First-principles data

When a single Cu adatom at an W-substituted B-type step of Cu(111), with every second edge atom replaced by W is calculated with RPBE (remark: the same calculation in r2SCAN+rVV10 missed its lab check on barriers; the added element's arrangement is assumed), the upper-terrace diffusion barrier (hopping) is 0.048 eV, the hopping barrier for interlayer transport down the step, measured from the upper-edge site is 0.116 eV, the Ehrlich–Schwöbel barrier via hopping (saddle-point energy at the step minus that on the terrace) is -0.255 eV, the Ea for step descent by exchange (initial state at the upper step edge) is 0.055 eV and the Ehrlich–Schwöbel barrier via atomic exchange (saddle-point energy at the step minus that on the terrace) is -0.317 eV.

We ran r2SCAN+rVV10 on a single Ir adatom at an Cu-substituted B-type step of Ir(111), with every second edge atom replaced by Cu (remark: this method missed its lab check on barriers; the adatom is metastable, as it's lower once it enters or rearranges the surface; the added element's arrangement is assumed) and found that its upper-terrace diffusion barrier (hopping) is 0.438 eV, its step-edge diffusion barrier (hopping along the step's foot) is 0.699 eV, its hopping barrier for interlayer transport down the step, measured from the upper-edge site is 1.310 eV, its Ehrlich–Schwöbel barrier via hopping (saddle-point energy at the step minus that on the terrace) is 0.611 eV, its Ea for step descent by exchange (initial state at the upper step edge) is 0.526 eV and its Ehrlich–Schwöbel barrier via atomic exchange (saddle-point energy at the step minus that on the terrace) is -0.174 eV.

We ran r2SCAN+rVV10 on Ru adatom at a close-packed Mo(110) step (remark: this method missed its lab check on barriers; the slab's magnetism may be an artefact) and found that its upper-terrace diffusion barrier (hopping) is 0.791 eV, its step-edge diffusion barrier (hopping along the step's foot) is 0.620 eV, its hopping barrier for interlayer transport down the step, measured from the upper-edge site is 1.337 eV, its Ehrlich–Schwöbel barrier via hopping (saddle-point energy at the step minus that on the terrace) is 0.937 eV, its Ea for step descent by exchange (initial state at the upper step edge) is 0.985 eV and its Ehrlich–Schwöbel barrier via atomic exchange (saddle-point energy at the step minus that on the terrace) is 0.585 eV.

We ran r2SCAN+rVV10 on a single Ag adatom at an A step (with a square microfacet) of Co(0001) (remark: this method missed its lab check on barriers) and found that its upper-terrace diffusion barrier (hopping) is 0.050 eV, its step-edge diffusion barrier (hopping along the step's foot) is 0.153 eV, its hopping barrier for interlayer transport down the step, measured from the upper-edge site is 0.570 eV, its Ehrlich–Schwöbel barrier via hopping (saddle-point energy at the step minus that on the terrace) is 0.534 eV, its Ea for step descent by exchange (initial state at the upper step edge) is 0.522 eV and its Ehrlich–Schwöbel barrier via atomic exchange (saddle-point energy at the step minus that on the terrace) is 0.486 eV.

We ran PBEsol on an isolated Ru adatom at the B-type step of Ru(0001), triangular microfacet, with every third step-edge site occupied by Ti (remark: the same calculation in r2SCAN+rVV10 missed its lab check on barriers; the adatom is metastable, as it's lower once it enters or rearranges the surface; functionals disagree on its spin; the added element's arrangement is assumed) and found that its upper-terrace diffusion barrier (hopping) is 0.789 eV, its step-edge diffusion barrier (hopping along the step's foot) is 0.588 eV, its hopping barrier for interlayer transport down the step, measured from the upper-edge site is 1.116 eV, its Ehrlich–Schwöbel barrier via hopping (saddle-point energy at the step minus that on the terrace) is 0.280 eV, its Ea for step descent by exchange (initial state at the upper step edge) is 0.198 eV and its Ehrlich–Schwöbel barrier via atomic exchange (saddle-point energy at the step minus that on the terrace) is -0.637 eV.

When a single W adatom at an A step (with a square microfacet) of Pt(111) is calculated with RPBE (remark: the same calculation in r2SCAN+rVV10 missed its lab check on barriers; the adatom is metastable, as it's lower once it enters or rearranges the surface), the upper-terrace diffusion barrier (hopping) is 0.176 eV, the step-edge diffusion barrier (hopping along the step's foot) is 1.027 eV, the hopping barrier for interlayer transport down the step, measured from the upper-edge site is 1.286 eV, the Ehrlich–Schwöbel barrier via hopping (saddle-point energy at the step minus that on the terrace) is 0.957 eV, the Ea for step descent by exchange (initial state at the upper step edge) is 0.052 eV and the Ehrlich–Schwöbel barrier via atomic exchange (saddle-point energy at the step minus that on the terrace) is -0.277 eV.

When a single Cu adatom at a B step (with a triangular microfacet) of Rh(111) is calculated with r2SCAN+rVV10 (remark: this method missed its lab check on barriers; the slab's magnetism may be an artefact), the upper-terrace diffusion barrier (hopping) is 0.125 eV, the step-edge diffusion barrier (hopping along the step's foot) is 0.483 eV, the hopping barrier for interlayer transport down the step, measured from the upper-edge site is 0.560 eV, the Ehrlich–Schwöbel barrier via hopping (saddle-point energy at the step minus that on the terrace) is 0.485 eV, the Ea for step descent by exchange (initial state at the upper step edge) is 0.590 eV and the Ehrlich–Schwöbel barrier via atomic exchange (saddle-point energy at the step minus that on the terrace) is 0.514 eV.

When a single Ru adatom at an A step (with a square microfacet) of Ag(111) is calculated with RPBE (remark: the same calculation in r2SCAN+rVV10 missed its lab check on barriers; the adatom is metastable, as it's lower once it enters or rearranges the surface), the upper-terrace diffusion barrier (hopping) is 0.064 eV, the step-edge diffusion barrier (hopping along the step's foot) is 0.410 eV, the hopping barrier for interlayer transport down the step, measured from the upper-edge site is 0.568 eV, the Ehrlich–Schwöbel barrier via hopping (saddle-point energy at the step minus that on the terrace) is 0.549 eV, the Ea for step descent by exchange (initial state at the upper step edge) is 0.034 eV and the Ehrlich–Schwöbel barrier via atomic exchange (saddle-point energy at the step minus that on the terrace) is 0.015 eV.